{"compound": "gaseous TiCl2(OEt)", "system": "name: dichloro(ethoxo)titanium", "method": "ωB97X-D3(BJ)", "charge on the Ti atom from Hirshfeld population analysis (HPA) [e]": 0.53, "Hirshfeld partial charge on each chlorine atom [e]": -0.22, "Hirshfeld charge on the ethoxy ligand [e]": -0.10, "Ti Hirshfeld spin population": 0.99, "Hirshfeld atomic spin population of each Cl": 0.01, "Hirshfeld spin population ρ_s(OEt)": 0.00}
{"compound": "gaseous Ti(SiH3)Cl3⁻", "system": "doublet, anion of: trichloro(silyl)titanium", "method": "ωB97X-D3(BJ)", "charge on the Ti atom from Hirshfeld population analysis (HPA) [e]": 0.21, "Hirshfeld group charge q(silyl) [e]": -0.31, "lowest net atomic charge on Cl from Hirshfeld population analysis [e]": -0.31, "max. Hirshfeld charge on one Cl atom [e]": -0.28, "Ti Hirshfeld spin population": 0.91, "net spin on the silyl (SiH₃) ligand in the Hirshfeld scheme": 0.01}
{"compound": "gaseous TiH2F2⁻", "system": "doublet, anion of: difluorodihydridotitanium", "method": "ωB97X-D3(BJ)", "charge on the Ti atom from Hirshfeld population analysis (HPA) [e]": 0.19, "Hirshfeld partial charge on each hydrogen atom [e]": -0.25, "Hirshfeld partial charge on each fluorine atom [e]": -0.34, "Ti Hirshfeld spin population": 0.95, "Hirshfeld atomic spin population of each H": 0.02, "Hirshfeld atomic spin population of each F": 0.01}
{"compound": "gaseous Ti(OiPr)2⁻", "system": "doublet, anion of: diisopropoxotitanium", "method": "ωB97X-D3(BJ)", "charge on the Ti atom from Hirshfeld population analysis (HPA) [e]": -0.15, "Hirshfeld charge on each isopropoxo ligand [e]": -0.42, "Ti Hirshfeld spin population": 1.03, "Hirshfeld spin population on each isopropoxo ligand": -0.02}